Ir growth on Ir(100) by thermal ALD with (EtCp)Ir(cod)–O2–H2 cycles, doses: 10 Pa for 2 s then 100 Pa for 10 s then 100 Pa for 10 s, with 5 s purges, cod: 1,5-cyclooctadiene by a mean-field microkinetic model on optB88-vdW//rev-vdW-DF2 (worse than guessing on published processes) (remark: this model missed its lab check; the model has no sink for the precursor's carbon, so any that stays limits growth; self-limited growth) => net Ir growth per cycle (300 °C) 1.4 atoms/nm²